r²SCAN gives Ca2PdTl (#225) a magnetic moment of 0.00 Bohr magnetons per atom.
r2SCAN+rVV10 gives MgInAlO4 (#10) a formation energy from the elements of -2.74 eV per atom.
HSE06+D3 predicts that ThCuAsO (#129) has a magnetic moment of 0.00 Bohr magnetons per atom.
r2SCAN+rVV10 predicts that the BaCuAs(10-11) surface (#194) has a surface energy of 0.85 J m-2.
RPBE gives the (001) surface of FeCoP4 (P21/c) a ΔE_H (RPBE) of -0.26 eV.
HSE06 configuration-coordinate curves (equal parabolas), with PBE+U band edges corrected to HSE06 gives Ca in Al15Ga21N36 a nonradiative hole capture barrier of 0.140 eV.
HSE06 predicts that PbSnI4 (C2/m) has a calculated band gap of 2.59 eV.
r²SCAN gives SrNi3Zn2 (#191) a V/N of 15.4 Å^3/atom.
HSE06 defect energies in mass action predicts that hexagonal 4H-SiC with Al at a doping level of 10^19.65 cm⁻³ (growth conditions: 1750 °C, anion share 0.8) has a common logarithm of the number of holes per cubic centimeter of 18.48, a compensating charge density (log10 of the value in cm⁻³) of 16.33 and a chemical potential excess over saturation of -0.0274 eV.
RPBE gives the (11-21) surface of LuOsGe (P-62m) a RPBE E_ads(N2, molecular) of -0.42 eV.
r²SCAN gives KSiBO4 (#149) a magnetic moment of 0.00 Bohr magnetons per atom.
r2SCAN, with faces that a learned potential relaxed and DFT didn't gives V2ZnGaN (P3m1) a 5 nm particle formation energy from slabs optimized with a machine learning potential rather than DFT of -0.458 eV per atom.
r²SCAN predicts that Th2FeNiI (#187) has an average surface energy γ_avg of the Wulff particle of 0.69 J m-2, a relative area of the most exposed facet family in the Wulff construction of 53 %, a Wulff shape flatness of 2.59, a degree of elongation of the equilibrium particle shape of 1, a Wulff crystal sphericity of 0.81 and an E_f of a 5 nm nanoparticle of -0.303 eV per atom.
HSE06+D3 gives CuBe2GaSe4 (#121) a V/N of 18.7 Å^3/atom.
r2SCAN+rVV10 gives CsCu3O2 (#164) a magnetic moment of 0.00 Bohr magnetons per atom.
GGA-PBE gives LaZrRe4 (#164) a formation energy from the elements of -0.09 eV per atom.
r²SCAN predicts that Rh7Zn4P6 (#229) has a mass per unit volume of 8.25 g/cm3, an energy above the convex hull of competing phases of 115 meV atom⁻¹, a cohesion energy of 4.33 eV per atom and an electronic density of states at the Fermi level N(EF) of 0.23 per eV per atom.
r²SCAN gives the Ba2La5Cu12(0001) surface (#191) a work function φ of 2.61 eV.
Our DFT code (r2SCAN) gives a crystal of WS2 with niobium doping of 10^20.65 per cm³, thermally annealed at 600 °C following 950 °C growth at anion share 0.6 under hydrogen at 10^−3.5 bar (remark: hydrogen from H2 or its compound with the anion, whichever gives it the lower chemical potential) a common logarithm of the number of holes per cubic centimeter of 20.65, an acceptor ionization energy EA of 0.110 eV, a log10 concentration at the solubility limit (at./cm³) of 20.65 and a chemical potential excess over saturation of -0.00100 eV.
r²SCAN gives Cs4Sb2O5 (#38) a mass per unit volume of 4.57 g/cm3, an energy above the convex hull of competing phases of 51 meV atom⁻¹ and a cohesion energy of 3.60 eV per atom.
GGA-PBE predicts that the B2 PdBe(210) surface has a work function φ of 4.58 eV.
r²SCAN predicts that the Pt3Ga7(211) surface (#229) has a work function φ of 4.34 eV.
VASP (PBEsol) predicts that SnSe, doped with 10^19 cm⁻³ Li, grown at 500 °C with anion share 1 and 10^0 bar of hydrogen (remark: in holes, at the solubility limit) has a log10 of the maximum achievable doping in cm⁻³ of 20.45.
vdW-DF-cx predicts that ThSn2O4 (#139) has a magnetic moment of 0.00 Bohr magnetons per atom.